Simulation summary

cubic ThP₂O₇(1 0 0) surface | r2SCAN meta-GGA | ionization potential: 7.8 eV
KCa6O6(O2) in P21/m | r2SCAN meta-GGA | energy of formation: -2.7 eV per atom
K3 Ni2 O6 Ta1 in #12 | r2SCAN+U | computed least direct gap: 3.88 eV
HfPd in Pm-3m | r2SCAN meta-GGA | bulk modulus: 163 GPa
Ag1 Al1 Te3 Zn1 in #20 | HSE06 hybrid DFT | computed band gap: 2.0 eV
Al1 Nd2 Rh2 in #64 | r2SCAN meta-GGA | bulk modulus: 97 GPa
Al10 Li8 Mg1 O20 in #2 | r2SCAN meta-GGA | net moment: 0.0 μB per atom
Ca5 O15 V4 in #150 | HSE06 hybrid DFT | computed least direct gap: 3.01 eV
Li3 Mo2 Nb1 Se4 in #2, neutral Se vacancy defect (VSe) | r2SCANh | change of the net moment by a vacancy: 0.00 μB
B1 Co10 Ni2 P11(0 1 1) surface in #6, no spin | DFT (PBEsol) | surface energy: 1.3 J/m²
Cu1 Si1 Sr1 in #194 | r2SCAN meta-GGA | density: 4.39 g/cm³ | cohesive energy: 3.84 eV/atom | states at Fermi level: 0.607 per eV per atom
K2TiCl4 in C2/c | r2SCAN+U | bulk modulus: 16 GPa
C4 Mo1 Ta1 Ti2 in #119 | r2SCAN meta-GGA | volume: 10 Å³ per atom
Sb2 Si1 Zr6 in #174 | r2SCAN meta-GGA | net moment: 0.0 μB per atom
B4 Hf2 N4 Zr5(011̄8) surface in #166 | DFT (PBEsol) | surface energy: 2.6 J/m²
ordered BeGe₀.₅Si₀.₅N₂(1 1 2) surface in #82 | r2SCAN meta-GGA (remark: may be polar) | surface energy: 3.1 J/m²